Calculations on hexagonal Si2 Yb1 in P6/mmm with Ziman's formula (on r2SCAN's electron-phonon coupling, with PBEsol's spin-orbit correction) yield a rise of the phonon-limited resistivity with temperature at 300 K in r2SCAN, with any correction for spin-orbit coupling of 0.389 % per K.
With Ziman's formula (on r2SCAN's electron-phonon coupling, with PBEsol's spin-orbit correction), we obtain for hexagonal Ga1 Hf3 N2 in P63/mmc a rise of the phonon-limited resistivity with temperature at 300 K in r2SCAN, with any correction for spin-orbit coupling of 0.397 % per K.
With Ziman's formula (on r2SCAN's electron-phonon coupling, with PBEsol's spin-orbit correction), we obtain for La3PbC in Pm-3m a rise of the phonon-limited resistivity with temperature at 300 K in r2SCAN, with any correction for spin-orbit coupling of 0.363 % per K.
Calculations on orthorhombic La2 Pb1 Si2 in Cmmm with Ziman's formula (on r2SCAN's electron-phonon coupling, with PBEsol's spin-orbit correction) yield a rise of the phonon-limited resistivity with temperature at 300 K in r2SCAN, with any correction for spin-orbit coupling of 0.353 % per K.
With Ziman's formula (on r2SCAN's electron-phonon coupling, with PBEsol's spin-orbit correction), we obtain for orthorhombic Sc3 Th5 in Cmmm (spin-orbit: if heavy) a rise of the phonon-limited resistivity with temperature at 300 K in r2SCAN, with any correction for spin-orbit coupling of 0.345 % per K.
Calculations on tetragonal Sn1 V8 in I4/mmm with Ziman's formula (on r2SCAN's electron-phonon coupling, with PBEsol's spin-orbit correction) yield a rise of the phonon-limited resistivity with temperature at 300 K in r2SCAN, with any correction for spin-orbit coupling of 0.376 % per K.
With Ziman's formula (on r2SCAN's electron-phonon coupling, with PBEsol's spin-orbit correction), we obtain for HfZrCN in R3m a rise of the phonon-limited resistivity with temperature at 300 K in r2SCAN, with any correction for spin-orbit coupling of 0.467 % per K.
Calculations on trigonal Au1 Ge2 Ni1 in P-3m1 with Ziman's formula (on r2SCAN's electron-phonon coupling, with PBEsol's spin-orbit correction) yield a rise of the phonon-limited resistivity with temperature at 300 K in r2SCAN, with any correction for spin-orbit coupling of 0.348 % per K.